Cd6S5Se (space group P3m1, trigonal) was studied in r²SCAN, where its length of lattice vector a equals 4.192 Å and its c equals 20.46 Å.
A neutral nickel-on-cobalt antisite defect in NiCoSi4 (space group P4/mmm, tetragonal) (24-atom cell) was studied in PBEsol, where its electronic DOS in a window of about ±0.4 eV centered on the Fermi energy equals 0.173 states/eV per atom.
A (1 1 0)-oriented surface of Al2PtRh (space group P4/mmm, tetragonal) (8.8 Å film) was studied in LDA, where its electron work function equals 4.8 eV.
Zn2MgCd3Te6 (space group P31m, trigonal) was studied in LDA, where its electron band mass equals 0.08 m₀.
Within PBEsol+D3(BJ), the (100) surface of Mg2ZnO3 (space group P21/m) (10.2 Å film) (remark: doubtful: it includes the strain energy of another functional's geometry) is found to have an E_surf of 3.7 J m⁻².
A freestanding sheet of 2H-tungsten ditelluride (space group P6_3/mmc, hexagonal) (1 layer) was studied in rSCAN, where its E_vac − E_CBM equals 3.8 eV.
A (0 1 0)-oriented surface of BiSeI (bismuth selenoiodide) (space group Pnma, orthorhombic) (8.4 Å film) was studied in LDA, where its calculated band gap equals 1.6 eV. In the lab, bulk BiSeI (SbSI type, Pnma) shows a band gap of 1.32 eV.
Within PBE, the (110) surface of YScN2 (space group P4/mmm) (4.7 Å film) is found to have an IP of 2.8 eV.